Simulation summary

formula; space group; system; method; remark; result
Ba2NiH4; I4/mmm; -; PBEsol+DMFT; -; "largest local d moment surviving at long times in the paramagnet 0.018 μ_B; maximum equal-time d-shell moment 0.826 μ_B"
HfPt6Ga; P4/mmm; -; r2SCAN+SOC; -; calculated band gap 0.00 eV
Nb2WSi2; P4/mbm; -; r²SCAN; -; "DOS near EF (about ±0.4 eV) 0.541 states/eV per atom; Voigt–Reuss–Hill shear modulus 134.5 GPa; modulus of elasticity (Hill average) 336.6 GPa; elastic tensor component C11 416.7 GPa; elastic tensor component C12 150.3 GPa; elastic tensor component C13 151.5 GPa"
In2Ga2AsSb3 (11-20) surface; P3m1; 8.8 Å film; HSE06; -; ionization potential (IP) 5.14 eV
Pd5Te (1 1 0) surface; C2/m; 9.2 Å film; HSE06; -; workfunction 4.94 eV
Sc4AgCu2Zn; R-3m; substitutional Pt impurity at the Cu site (Pt(Cu)), 1 in 8; HSE06; -; substitution energy E_sub -2.53 eV
La3Fe2Cu2Si4; Immm; neutral Fe vacancy (V(Fe)), 33-atom cell; r2SCAN+rVV10; -; DOS near EF (about ±0.4 eV) 0.655 states/eV per atom
HfZrSn; Pnma; neutral Hf-on-Sn antisite defect (Hf(Sn)), 24-atom cell, from the pure elements; HSE06; doubtful: it includes the strain energy of another functional's geometry; E_f 1.72 eV
Yb2SnGe2; P4/mbm; substitutional Zn impurity at the Ge site (Zn(Ge)), 1 in 12; r²SCAN; doubtful: two programs disagree under PBEsol; "lattice parameter along the a axis 7.325 Å; unit-cell parameter c 4.295 Å"
TiTa8 (1 0 0) surface; I4/mmm; 9.8 Å film; SOGGA; -; workfunction 3.80 eV
CsB3H8; Cmcm; neutral B vacancy (V(B)) (3-fold site), 72-atom cell, from the pure elements; LDA; doubtful: it includes the strain energy of another functional's geometry; E_f 2.74 eV
Cd2HgZn3S6; Pm; neutral Hg interstitial (Hg(i)), 24-atom cell; PBEsol+D3(BJ); -; calculated gap between the highest occupied and lowest unoccupied levels 0.438 eV
In5P3Sb2 (1 0 0) surface; C2; 9.7 Å film; PBEsol; -; ionization potential (IP) 4.45 eV
In3AlSb4 (11-20) surface; P3m1; 9.1 Å film; MS-B86bl; -; ionization potential (IP) 4.81 eV
Mg4Pt2Ag; R-3m; Cu substituting for Ag, 1 in 4; r²SCAN; -; DOS near EF (about ±0.4 eV) 0.328 states/eV per atom
Mg4IrZn; I4/m; -; r²SCAN; -; "lattice parameter along the a axis 6.469 Å; unit-cell parameter c 10.97 Å"
GdGaO3; C2/m; -; PBEsol; -; largest atomic spin magnetic moment 6.774 μ_B
Pd3Au2SnAs2; Cm; -; PBEsol; -; "density 11.70 g/cm³; avg. NN distance rNN 2.577 Å; lattice parameter along the a axis 15.27 Å; b-axis length 3.397 Å; unit-cell parameter c 5.713 Å; lattice parameter β (conventional cell) 109.8 deg"
La2PdAl6 (10-10) surface; P-3m1; 15.7 Å film; PBEsol; -; DOS near EF (about ±0.2 eV) 0.582 states/eV per atom
Y3Au2Ga; P4/mmm; -; PET-MAD-S 1.6 (machine-learned potential); -; bulk modulus K 73 GPa
La2Pt4AgGa3; P-4m2; -; HSE06; -; calculated band gap 0.00 eV
RhPSe; P213; -; WC; -; calculated band gap 1.10 eV
Sc4RhCo2Zn; R-3m; -; r²SCAN; -; "DOS near EF (about ±0.4 eV) 0.583 states/eV per atom; spin polarization P close to the Fermi level -2.73 %; largest atomic spin magnetic moment 1.356 μ_B"
Rh4PtAl5; P4/mmm; -; WC; -; DOS near EF (about ±0.2 eV) 0.277 states/eV per atom
Zr5Sn4; P63/mcm; -; AM05; -; DOS near EF (about ±0.4 eV) 0.612 states/eV per atom
SrGa6; P4/mmm; substitutional Si impurity at the Ga site (Si(Ga)) (3-fold site), 1 in 24; LDA (VWN); -; DOS near EF (about ±0.4 eV) 0.299 states/eV per atom
ZrAuIn; F-43m; -; HSE12s; -; calculated smallest direct gap 0.795 eV
L21 TiFe2Si; -; -; r2SCAN+rVV10; -; mean atomic volume 11.2 Å3/atom
ZrPdAg; P4/nmm; -; PBEsol; -; DOS near EF (about ±0.4 eV) 0.618 states/eV per atom
Ti2PdSi2; P4/mbm; -; PET-OMAD-S (machine-learned potential); -; enthalpy of formation -0.88 eV atom⁻¹
LaPdIn4; P21/m; substitutional Ga impurity at the In site (Ga(In)) (6-fold site), 1 in 16; HSE06; -; DOS near EF (about ±0.4 eV) 0.299 states/eV per atom
kesterite-type Cu2ZnSnS4; -; substitutional Ag impurity at the Zn site (Ag(Zn)), 1 in 4; HSE06; -; "calculated largest Eg near the Fermi energy 1.166 eV; calculated gap between the highest occupied and lowest unoccupied levels 0.000 eV"